First-principles data

We ran one-shot HSE06 on r²SCAN+rVV10 orbitals and geometries on a substrate-free Hf0.5Zr0.5O2 film with a thickness of 6 cation layers, cut parallel to the (100) plane of the polar Pca21 crystal (polar axis: c, ordering: alternate Hf/Zr planes, surface substitution: O → 2 Cl, count on each face: 1 per 26 Å² cell) (remark: this method missed its lab check; the k-mesh can miss a band edge) and found that its ionisation energy (from the bulk band edge, polarization's positive face) is 9.76 eV and its ionisation energy (from the bulk band edge, polarization's negative face) is 10.07 eV.
When a freestanding (001)-oriented monoclinic ZrO2 (P21/c) thin film with a thickness of 6 cation layers (2 F in place of one O, substitution density 2 per 27 Å² on each surface) is calculated with r²SCAN+rVV10 (remark: the same calculation in HSE06 missed its lab check; the k-mesh can miss a band edge), the ionisation energy (from the bulk band edge, mean of both faces) is 9.33 eV.
We ran r²SCAN+rVV10 on a substrate-free HfO2 film with a thickness of 6 cation layers, cut parallel to the (010) plane of the polar Pca21 crystal (polar c axis, coverage of 3 H2O per 26 Å² on each face) (remark: not checked against measurements; some molecules are loosely bound and turn easily; sensitive to the arrangement of H; the k-mesh can miss a band edge) and found that its ionisation energy (face with the higher vacuum level) is 6.51 eV, its ionisation energy (face with the lower vacuum level) is 6.47 eV, its electron affinity (face with the higher vacuum level) is 1.47 eV, its electron affinity (face with the lower vacuum level) is 1.43 eV and its theoretical band gap (counting any surface states) is 5.04 eV.